{"compound": "EtI adsorbed on bare RuO2(110)", "system": "intact molecule, surface coverage 0.85 nm^-2", "method": "r²SCAN+rVV10", "remark": "the slab's magnetism is unchecked; the slab's magnetism is probably much exaggerated", "adsorbate net charge from Bader analysis [e]": 0.27, "work function change upon adsorption [eV]": -0.87, "size of the Hirshfeld-partitioned spin moment on the adsorbed species [Bohr magnetons]": 0.00}